[r²SCAN] InGaZnO4 (amorphous), O atom (bonded to 1 In, 2 Ga and 1 Zn; 3.80 Å from the defect) at interstitial H (charge +1; as a hydroxyl; nearest metals Zn at 2.2 Å, In at 2.5 Å, In at 2.6 Å, Ga at 2.6 Å and In at 2.7 Å) (remark: not checked against measurements; a learned potential made the glass; without the cell's charged background, about 0.2 eV higher per unit of positive charge; with the core hole its sign may differ): initial-state O 1s core-level binding energy shift relative to the O average in the defect-free film = 0.19 eV, initial-state O 1s core-level binding energy shift relative to the same atom in the defect-free structure = 0.05 eV